cobalt disilicide (CoSi₂) (Fm3̄m, No. 225), Hf_Si by RPBE (remark: not checked against measurements) => formation energy above that of the most favorable Hf site, at the Co-rich extreme where the formation energy of a native defect falls to zero 0.00 eV, formation energy above that of the most favorable Hf site, at the Si-rich extreme where the formation energy of a native defect falls to zero 0.32 eV, E_f − E_f,min for Hf sites at mid-range chemical potentials 0.09 eV
MoSi2 (I4/mmm), Hf on Mo's site by PBEsol (remark: not checked against measurements) => formation energy above that of the most favorable Hf site, at the Mo-rich extreme where the formation energy of a native defect falls to zero 2.93 eV, formation energy above that of the most favorable Hf site, at the Si-rich extreme where the formation energy of a native defect falls to zero 0.00 eV, E_f − E_f,min for Hf sites at mid-range chemical potentials 0.00 eV